Formula & Symmetry & Case & Functional & Remark & Result \\
\hline
MgP2 & Cmce & hole carriers & r²SCAN+SOC & The undoped crystal's own electrons and holes change the coefficient by 10 μV/K or more up to 10¹⁸ per cm³ at 900 K, and the second set's often at heavier doping and lower temperature too. Those values hang on the gap, and on giving electrons and holes the same relaxation time. r2SCAN usually makes a gap too narrow. HSE06 gives these bands a gap of 1.30 eV & maximum power factor per unit relaxation time (PF/τ) for Seebeck magnitudes ≥ 100 μV/K at 600 K 16 ×10¹⁰ W/(m K² s) \\
Sn4GeTe4Se & R3m & free carriers (electrons) & r²SCAN+SOC & The undoped crystal's own electrons and holes change the coefficient by 10 μV/K or more up to 10¹⁸ per cm³ at 300 K, up to 10¹⁹ at 600 K and up to 10²⁰ at 900 K, and the second set's often at heavier doping and lower temperature too. Those values hang on the gap, and on giving electrons and holes the same relaxation time. r2SCAN usually makes a gap too narrow. HSE06 gives these bands a gap of 0.17 eV & maximum power factor per unit relaxation time (PF/τ) for Seebeck magnitudes ≥ 100 μV/K at 300 K 13 ×10¹⁰ W/(m K² s); maximum power factor per unit relaxation time (PF/τ) for Seebeck magnitudes ≥ 100 μV/K at 600 K 60 ×10¹⁰ W/(m K² s) \\
Rb3CuO2 & P21/c & hole carriers & HSE06+SOC & The holes are so heavy that they may hop rather than move in bands, which the calculation assumes & maximum PF/τ at 300 K 2.4 ×10¹⁰ W/(m K² s); maximum PF/τ at 600 K 2.3 ×10¹⁰ W/(m K² s); maximum PF/τ at 900 K 2.1 ×10¹⁰ W/(m K² s) \\
La2YInO6 & P21/c & free carriers (electrons) & HSE06+SOC & - & maximum PF/τ at 300 K 3.2 ×10¹⁰ W/(m K² s) \\
MgSiO3 & Pbca & hole carriers & hybrid DFT (HSE06) & The holes are so heavy that they may hop rather than move in bands, which the calculation assumes & maximum PF/τ at 300 K 7.7 ×10¹⁰ W/(m K² s); maximum PF/τ at 600 K 9.1 ×10¹⁰ W/(m K² s); maximum PF/τ at 900 K 8.6 ×10¹⁰ W/(m K² s) \\
Sr2Zn2Sb2O & P63/mmc & holes & r²SCAN+SOC & The undoped crystal's own electrons and holes change the coefficient by 10 μV/K or more up to 10¹⁸ per cm³ at 900 K, and the second set's often at heavier doping and lower temperature too. Those values hang on the gap, and on giving electrons and holes the same relaxation time. r2SCAN usually makes a gap too narrow. HSE06 gives these bands a gap of 0.94 eV & maximum power factor per unit relaxation time (PF/τ) for Seebeck magnitudes ≥ 100 μV/K at 900 K 14 ×10¹⁰ W/(m K² s) \\
Sr6ScAl(BO3)6 & R-3 & free carriers (electrons) & HSE06+SOC & The electrons are so heavy that they may hop rather than move in bands, which the calculation assumes & maximum PF/τ at 300 K 3.0 ×10¹⁰ W/(m K² s); maximum PF/τ at 600 K 2.2 ×10¹⁰ W/(m K² s); maximum PF/τ at 900 K 2.4 ×10¹⁰ W/(m K² s) \\
Sr2PO3N & Pnma & free carriers (electrons) & HSE06+SOC & - & maximum PF/τ at 900 K 16 ×10¹⁰ W/(m K² s) \\
TlScS2 & P63/mmc & hole carriers & r²SCAN+SOC & The undoped crystal's own electrons and holes change the coefficient by 10 μV/K or more up to 10¹⁸ per cm³ at 900 K, and the second set's often at heavier doping and lower temperature too. Those values hang on the gap, and on giving electrons and holes the same relaxation time. r2SCAN usually makes a gap too narrow. HSE06 gives these bands a gap of 1.27 eV & maximum PF/τ at 900 K 16 ×10¹⁰ W/(m K² s) \\
In4GeS4 & Pa-3 & hole carriers & hybrid DFT (HSE06) & - & maximum PF/τ at 600 K 22 ×10¹⁰ W/(m K² s); maximum PF/τ at 900 K 25 ×10¹⁰ W/(m K² s) \\
ZnGeAsP & R3m & hole carriers & HSE06+SOC & - & maximum PF/τ at 300 K 8.0 ×10¹⁰ W/(m K² s); maximum PF/τ at 600 K 23 ×10¹⁰ W/(m K² s); maximum PF/τ at 900 K 40 ×10¹⁰ W/(m K² s) \\
Ru2Ge3 & Pbcn & electrons & hybrid DFT (HSE06) & - & maximum PF/τ at 300 K 12 ×10¹⁰ W/(m K² s); maximum PF/τ at 600 K 28 ×10¹⁰ W/(m K² s) \\
La2SiO4(CO3) & P-1 & electrons & HSE06+SOC & - & maximum PF/τ at 300 K 6.7 ×10¹⁰ W/(m K² s); maximum PF/τ at 600 K 7.6 ×10¹⁰ W/(m K² s); maximum PF/τ at 900 K 7.1 ×10¹⁰ W/(m K² s) \\
RhBr3 & C2/m & hole carriers & HSE06+SOC & - & maximum PF/τ at 300 K 11 ×10¹⁰ W/(m K² s); maximum PF/τ at 600 K 14 ×10¹⁰ W/(m K² s); maximum PF/τ at 900 K 14 ×10¹⁰ W/(m K² s) \\
MgSb2Te4 & R-3m & hole carriers & HSE06+SOC & - & maximum PF/τ at 300 K 7.6 ×10¹⁰ W/(m K² s) \\
C10H24BrN2NaO5 & C2 & electrons & HSE06+SOC & - & maximum PF/τ at 300 K 4.7 ×10¹⁰ W/(m K² s); maximum PF/τ at 600 K 9.0 ×10¹⁰ W/(m K² s); maximum PF/τ at 900 K 11 ×10¹⁰ W/(m K² s) \\